{"compound": "bare RuAl(110) surface", "system": "surface Al atom (bonded to 6 Ru and 4 Al, and to Cl of the adsorbate; level with the adsorbate-free surface's top heavy atom) beside reacted AlMeCl2 (split into CH3AlCl (on Ru) and Cl (on Al and Ru)), at a coverage of 1.00/nm²", "method": "r2SCAN ΔSCF on r2SCAN+rVV10 geometries", "remark": "its lab check passed, but had no case like this; its calibration, in a metal, may not carry over; other products may be lower", "core-level Al 2p3/2 binding energy (from the Fermi level, calibrated to one measured line) [eV]": 72.43}
{"compound": "amorphous Al2O3 with 7.2 OH per nm²", "system": "Al atom (in C2H6Al; bonded to 2 C, and to 2 O of the surface) of reacted AlMe3 (split into C2H6Al (on O) and CH3 (on Al)), coverage 0.90 per nm²", "method": "HSE06 ΔSCF on r2SCAN+rVV10 geometries", "remark": "its lab check passed, but had no case like this; one small patch, and a learned potential made the glass; the surface is metastable, as it has a lower form; its calibration, in a metal, may not carry over; other products may be lower", "core-level Al 2p3/2 binding energy (from the vacuum level of the adsorbate-free surface, calibrated to one measured line) [eV]": 78.31}
{"compound": "bare NiAl(110)", "system": "surface Al atom (bonded to 6 Ni and 4 Al, and to Cl of the adsorbate; level with the adsorbate-free surface's top heavy atom; one of 2 alike) beside reacted SiMe2Cl2 (split into C2H6ClSi (on Al and Ni) and Cl (on Al and Ni)), coverage 1.08 per nm²", "method": "r2SCAN ΔSCF on r2SCAN+rVV10 geometries", "remark": "its lab check passed, but had no case like this; its calibration, in a metal, may not carry over; other products may be lower", "core-level Al 2p3/2 binding energy (from the Fermi level, calibrated to one measured line) [eV]": 72.91}
{"compound": "AlN(10-10) surface with every topmost Al capped by one NH2 and every topmost N by one H", "method": "HSE06 ΔSCF on r2SCAN+rVV10 geometries", "remark": "its lab check passed, but had no case like this; its calibration, in a metal, may not carry over", "core-level Al 2p3/2 binding energy (interior line, about 6 Å deep, from the vacuum level, calibrated to one measured line) [eV]": 77.36}